Simulation summary

Compound, Symmetry, Method, Bulk elastic modulus [GPa]
Ni₄Co₃, I4/mmm, r2SCAN, 224